First-principles data

CCSD(T)-corrected RPA+rSE//r2SCAN+rVV10 run on CF2 adsorbed on OH-terminated amorphous SiO2 (4.1 OH nm⁻²), non-dissociative adsorption, θ = 0.69 nm⁻² (remark: not checked against measurements; one small patch, and a learned potential made the glass; the surface is metastable, as it has a lower form; at best metastable, as a reacted form is lower in r2SCAN+rVV10) finished: adsorption energy (negative if bound) = -0.44 eV